Simulation summary

crystal & space group & method & lowest optical phonon at the zone centre (negative if imaginary) [cm⁻¹] \\
\hline
trigonal HgZn3SSe3 & P3m1 & Stillinger-Weber (force field) & 42.78 \\